First-principles data

compound	symmetry	functional	result
F₆KTeTl	P-31c, #163	r²SCAN	V_zz(K) 1.87 ×10²¹ V/m²; asymmetry parameter η of the K EFG tensor 0.00; K NQCC (absolute value) 2.73 MHz; highest K NQR frequency 1.36 MHz; V_zz(Tl) 5.50 ×10²¹ V/m²; asymmetry parameter η of the Tl EFG tensor 0.00
BaCaLa₂Te₄	P2/m, #10	r2SCAN+rVV10	avg. Im ε_inter for λ from 800 to 2500 nm 3.0